Crystal  System  Theory  Remark  Work function with the adsorbate [eV]
bare TiN(100)  reacted SiH3Cl (split into SiH3 (on N and Ti) and Cl (on Ti)), coverage 0.86 per nm²  r²SCAN on r²SCAN+rVV10 geometries  other products may be lower  3.43
bare Mo(110)  intact adsorbed SiH2(NEt2)2, coverage 0.65 per nm²  r²SCAN on r²SCAN+rVV10 geometries  at best metastable, as a reacted form is lower  3.53
Ta(110) (clean surface)  intact adsorbed MoCl5, surface coverage 0.81 nm⁻²  r²SCAN on r²SCAN+rVV10 geometries  at best metastable, as a reacted form is lower  5.18